| Compound | Space group | Method | Plasma frequency [eV] | Rms Fermi velocity [×10⁵ m/s] | Resistivity times mean free path [×10⁻¹⁶ Ω m²] | Lowest plasma frequency [eV] | Highest plasma frequency [eV] | Resistivity times mean free path along best axis [×10⁻¹⁶ Ω m²] |
|---|---|---|---|---|---|---|---|---|
| ScZnLa2Se5 | Cmc21 | r²SCAN | 2.13 | 4.38 | 49.6 | 0.64 | 2.89 | 28.0 |